DFT results

ScZrV$_{2}$Sb$_{2}$ in I4mm
functional: r2SCAN+SOC
density of electronic states g(E) within roughly 0.2 eV on either side of the Fermi level: 0.529 states/eV per atom

inverse perovskite Sc$_{3}$InN
functional: WC
density of electronic states g(E) within roughly 0.2 eV on either side of the Fermi level: 0.478 states/eV per atom

Ca3AuN in Pm-3m
functional: HSE12s
density of electronic states g(E) within roughly 0.2 eV on either side of the Fermi level: 0.459 states/eV per atom

LaAuZn in P-6m2
functional: r2SCAN meta-GGA
density of electronic states g(E) within roughly 0.2 eV on either side of the Fermi level: 0.736 states/eV per atom
avg. Fermi velocity v$_{F}$: 4.471 10⁵ m/s

Sr$_{2}$MnO$_{3}$ in Immm
functional: MS1
density of electronic states g(E) within roughly 0.2 eV on either side of the Fermi level: 0.131 states/eV per atom
spin polarization near E$_{F}$: 11.30 %
maximum atom-resolved spin moment: 3.144 μB

MgZr$_{4}$Ag in P4/mmm, constrained to the MgZr$_{4}$Cu lattice
functional: BEEF-vdW
density of electronic states g(E) within roughly 0.2 eV on either side of the Fermi level: 1.015 states/eV per atom

LaCuPdIn in R3m, constrained to the LaPtPdIn lattice
functional: LAK
density of electronic states g(E) within roughly 0.2 eV on either side of the Fermi level: 0.703 states/eV per atom
avg. Fermi velocity v$_{F}$: 4.335 10⁵ m/s

Ni$_{2}$AuCu$_{3}$ in P4/mmm
functional: optB86b-vdW+SOC
density of electronic states g(E) within roughly 0.2 eV on either side of the Fermi level: 0.664 states/eV per atom

In$_{2}$GaAs$_{2}$Sb in P-3m1, strained +2.25% in shear between [0001] and [1-100]
functional: HISS+SOC
density of electronic states g(E) within roughly 0.2 eV on either side of the Fermi level: 0.408 states/eV per atom

Rh$_{3}$Cu in P4/mmm
functional: r2SCAN meta-GGA
density of electronic states g(E) within roughly 0.2 eV on either side of the Fermi level: 0.978 states/eV per atom
arithmetic mean of the Voigt and Reuss shear moduli: 118.8 GPa
VRH Young's modulus: 306.0 GPa
elastic stiffness constant C$_{11}$: 421.1 GPa
elastic stiffness constant C$_{12}$: 132.4 GPa
elastic stiffness constant C$_{13}$: 190.6 GPa

3R-NbSe$_{2}$, +1% biaxial strain parallel to (0001)
functional: DFT-LDA
density of electronic states g(E) within roughly 0.2 eV on either side of the Fermi level: 0.904 states/eV per atom
avg. Fermi velocity v$_{F}$: 2.631 10⁵ m/s
E$_{strained}$ − E$_{unstrained}$: 2.345 meV/atom
average in-plane stress (σ$_{xx}$ + σ$_{yy}$)/2 (tensile > 0): 1.863 GPa

Ta5ZrC3 in P3m1
functional: DFT (PBEsol)
density of electronic states g(E) within roughly 0.2 eV on either side of the Fermi level: 0.431 states/eV per atom

Ga3In2S2 in R-3m
functional: r2SCAN+D3(BJ)
density of electronic states g(E) within roughly 0.2 eV on either side of the Fermi level: 0.293 states/eV per atom

CaLaIrGa in Amm2
functional: MS1
density of electronic states g(E) within roughly 0.2 eV on either side of the Fermi level: 0.654 states/eV per atom
avg. Fermi velocity v$_{F}$: 3.492 10⁵ m/s

NiSi2 in Fm-3m, +3% uniaxial strain along [110]
functional: optB88-vdW
density of electronic states g(E) within roughly 0.2 eV on either side of the Fermi level: 0.313 states/eV per atom
avg. Fermi velocity v$_{F}$: 6.896 10⁵ m/s
E$_{strained}$ − E$_{unstrained}$: 3.993 meV/atom
uniaxial stress (tension positive): 3.191 GPa

Ga$_{2}$Al$_{3}$P$_{2}$N$_{3}$ in R3m
functional: DFT (PBEsol)
density of electronic states g(E) within roughly 0.2 eV on either side of the Fermi level: 0.082 states/eV per atom
arithmetic mean of the Voigt and Reuss shear moduli: 60.02 GPa
VRH Young's modulus: 154.9 GPa
elastic stiffness constant C$_{11}$: 200.9 GPa
elastic stiffness constant C$_{12}$: 77.17 GPa
elastic stiffness constant C$_{13}$: 69.24 GPa

Sn$_{3}$SSe$_{3}$Te$_{2}$ in P3m1
functional: rVV10
density of electronic states g(E) within roughly 0.2 eV on either side of the Fermi level: 0.365 states/eV per atom
arithmetic mean of the Voigt and Reuss shear moduli: 10.83 GPa
VRH Young's modulus: 29.12 GPa
elastic stiffness constant C$_{11}$: 63.46 GPa
elastic stiffness constant C$_{12}$: 28.48 GPa
elastic stiffness constant C$_{13}$: 22.10 GPa

anti-CdI2-type Ta$_{2}$C, strained +3.6% in shear between [11-20] and [1-100]
functional: WC
density of electronic states g(E) within roughly 0.2 eV on either side of the Fermi level: 0.244 states/eV per atom

B20 NiSi in P2$_{1}$3, -3% biaxial strain parallel to (001)
functional: SCAN+rVV10
density of electronic states g(E) within roughly 0.2 eV on either side of the Fermi level: 0.258 states/eV per atom
E$_{strained}$ − E$_{unstrained}$: 11.85 meV/atom
average in-plane stress (σ$_{xx}$ + σ$_{yy}$)/2 (tensile > 0): -5.543 GPa

MgRhPtAl in F-43m
functional: HSE06 hybrid DFT
density of electronic states g(E) within roughly 0.2 eV on either side of the Fermi level: 0.308 states/eV per atom
avg. Fermi velocity v$_{F}$: 6.028 10⁵ m/s

Ti$_{2}$FeB$_{6}$ in R-3m
functional: DFT-LDA
density of electronic states g(E) within roughly 0.2 eV on either side of the Fermi level: 0.722 states/eV per atom
maximum atom-resolved spin moment: 0.000 μB
spin polarization near E$_{F}$: 14.06 %

RuCuGaAl in F-43m, constrained to the RuPdGaAl lattice
functional: HSE03
density of electronic states g(E) within roughly 0.2 eV on either side of the Fermi level: 0.369 states/eV per atom
avg. Fermi velocity v$_{F}$: 7.790 10⁵ m/s

Sc2Rh2Zn in Immm
functional: r2SCAN meta-GGA
density of electronic states g(E) within roughly 0.2 eV on either side of the Fermi level: 0.501 states/eV per atom
orientationally averaged unscreened plasma frequency: 4.474 eV
ρ × λ (directional average): 12.83 10⁻¹⁶ Ω m²

Ge$_{3}$C in P3m1, -2.4% biaxial strain in (10-10), no Poisson relaxation
functional: HSE06 hybrid DFT
density of electronic states g(E) within roughly 0.2 eV on either side of the Fermi level: 0.101 states/eV per atom